| crystal | symmetry | case | theory | result |
|---|---|---|---|---|
| Ag-Au-Zn compound Ag$_4$Au$_3$Zn | C2/m | - | r²SCAN | DOS(E$_F$) 0.26 per eV per atom |
| Gd$_2$PdSi$_3$ (gadolinium palladium silicide) | P6/mmm | - | r²SCAN | occupation n_3p per Si atom 2.9; barycentre of the filled part of the Si 3p band referenced to the Fermi energy -3.52 eV |
| Ba$_3$Sc$_2$O$_5$Br$_2$ | I4/mmm | - | r²SCAN+rVV10 | heat of formation -3.32 eV atom⁻¹ |
| C16H13FO3S | P-1 | - | r²SCAN+rVV10 | energy separation between the two highest valence bands 0.08 eV |
| CsRbAl2As2O7 | Imm2 | - | r²SCAN shifted to the HSE06 gap | refractive index in the long-wavelength limit 1.67; high-frequency relative permittivity 2.80; refractive index n (λ = 589 nm) 1.70; long-wavelength birefringence 0.048; birefringence at a wavelength of 589 nm 0.054; Abbe number 39 |
| Ti-Ru-Cu compound Ti$_2$RuCu | P4/mmm | 99Ru Mössbauer spectrum | r²SCAN | Ru isomer shift δ (vs. Ru metal) 0.21 mm/s; Ru Mössbauer quadrupole coupling constant e²qQ -0.23 mm/s; ruthenium electric field gradient (V$_{zz}$) -2.92 ×10²¹ V/m²; asymmetry parameter of the electric field gradient at Ru 0.00 |
| La-Co-Cu compound LaCo$_4$Cu | P$\bar{6}$m2 | - | r²SCAN | mean net atomic charge of La from Bader analysis 1.41 e; mean net atomic charge of Co from Bader analysis -0.27 e; mean net atomic charge of Cu from Bader analysis -0.34 e |
| Ac2UAs2N2 | C2/m | - | r²SCAN | electron effective mass m* 1.60 mₑ |
| TlMgGaF6 | Imma | - | r²SCAN | ⟨V$_{Bader}$⟩(Tl) 33.6 Å3; ⟨V$_{Bader}$⟩(Mg) 4.4 Å3; ⟨V$_{Bader}$⟩(Ga) 6.3 Å3; ⟨V$_{Bader}$⟩(F) 14.5 Å3 |
| La-Zn-In compound La$_{14}$ZnIn | P4/mmm | - | r²SCAN | occupation n_5s per In atom 1.2; barycentre of the filled part of the In 5s band referenced to the Fermi energy -5.19 eV; occupation n_5p per In atom 2.1; barycentre of the filled part of the In 5p band referenced to the Fermi energy -1.24 eV |
| Rh-Ga-Al compound RhGaAl | I4mm | - | r²SCAN | wavelength of the dip in reflectivity 660 nm; reflectance at the dip 39 % |
| Ba-La-Au compound BaLaAu$_2$ | P4/mmm | - | r²SCAN | real part of the dielectric constant at a wavelength of 633 nm -5.4; Im(ε) at 633 nm 11 |
| HfTiAs$_2$ (hafnium titanium arsenide) | P$\bar{3}$m1 | - | r²SCAN | wavelength of the dip in reflectivity 450 nm; reflectance at the dip 40 % |
| Li$_2$BeI$_4$ (lithium beryllium iodide) | I$\bar{4}$2m | - | r²SCAN+rVV10 | ⟨V$_{Bader}$⟩(Li) 4.1 Å3; ⟨V$_{Bader}$⟩(Be) 2.7 Å3; ⟨V$_{Bader}$⟩(I) 55.2 Å3 |
| HfTi2Se6 | P-31m | - | r²SCAN+rVV10 | intraband plasma frequency 0.52 eV; square root of the mean-square Fermi velocity 2.40 ×10⁵ m/s; product of resistivity and mean free path 508 ×10⁻¹⁶ Ω m²; minimum unscreened plasma frequency 0.21 eV; largest principal value of ω$_p$ 0.61 eV; resistivity–mean free path product along the best axis 377 ×10⁻¹⁶ Ω m² |
| Sr2Pt3AlGe4 | P-4m2 | - | r²SCAN | occupation n_5d per Pt atom 9.1; barycentre of the filled part of the Pt 5d band referenced to the Fermi energy -3.72 eV; occupation n_3p per Al atom 2.1; barycentre of the filled part of the Al 3p band referenced to the Fermi energy -4.31 eV; occupation n_4s per Ge atom 1.5; barycentre of the filled part of the Ge 4s band referenced to the Fermi energy -8.94 eV |